Simulation summary

With r²SCAN, we obtain for Cd2SSe (I41/amd) (-0.75% biaxial strain in the (001) plane) a strain energy of 1.071 meV atom⁻¹ and a mean in-plane stress (negative in compression) of -1.078 GPa.

Calculations on FeAsTe (P21/c, No. 14) (-2% axial strain in the [010] direction) with r²SCAN yield a strain energy of 6.472 meV atom⁻¹ and an axial stress under uniaxial loading (tensile positive) of -5.899 GPa.

With WC, we obtain for ScGa2AlN4 (Amm2, No. 38) (+1.5% axial strain along [100] at fixed cross-section) a strain energy of 2.520 meV atom⁻¹ and an axial stress under uniaxial loading (tensile positive) of 4.538 GPa.

Calculations on Cu2HgSnSe2Te2 (Fmm2, No. 42) (-0.5% axial strain in the [010] direction) with SevenNet-0 (machine-learned potential) yield a strain energy of 0.060 meV atom⁻¹ and an axial stress under uniaxial loading (tensile positive) of -0.140 GPa.

Calculations on Ba6Sr2MgCa3 (Imm2, No. 44) (+1.5% axial strain in the [100] direction) with GAM yield a strain energy of 0.457 meV atom⁻¹ and an axial stress under uniaxial loading (tensile positive) of 0.278 GPa.

Calculations on Ba2Lu2O5 (P4/mmm, No. 123) ((001)-plane biaxial strain: -1.5%) with r²SCAN+D4 yield a strain energy of 5.993 meV atom⁻¹ and a mean in-plane stress (negative in compression) of -3.772 GPa.

With r²SCAN, we obtain for AlBPSb (P3m1, No. 156) (under biaxial strain of +2% in the (0001) plane, other dimensions fixed) a strain energy of 11.01 meV atom⁻¹ and a mean in-plane stress (negative in compression) of 4.357 GPa.

With r²SCAN, we obtain for Sr2CN2F2 (P-3m1) (-1% uniaxial strain along [1-100]) a strain energy of 0.371 meV atom⁻¹ and an axial stress under uniaxial loading (tensile positive) of -0.706 GPa.

With MS1, we obtain for SrZn2O3 (Immm, No. 71) ((001)-plane biaxial strain: -1.5%) a strain energy of 3.035 meV atom⁻¹ and a mean in-plane stress (negative in compression) of -2.713 GPa.

With optB88-vdW+U, we obtain for LiZnPO4 (I-4) (+1% uniaxial strain along [100], other dimensions held) a strain energy of 0.172 meV atom⁻¹ and an axial stress under uniaxial loading (tensile positive) of 0.962 GPa.

With r²SCAN, we obtain for GeS2 (Fdd2) (+1.6% uniaxial strain along [010]) a strain energy of 1.303 meV atom⁻¹ and an axial stress under uniaxial loading (tensile positive) of 0.882 GPa.

With MACE-MPA-0 (machine-learned potential), we obtain for In4SbPBi2 (I-4, No. 82) (under biaxial strain of +3% in the (001) plane, other dimensions fixed) a strain energy of 15.52 meV atom⁻¹ and a mean in-plane stress (negative in compression) of 2.201 GPa.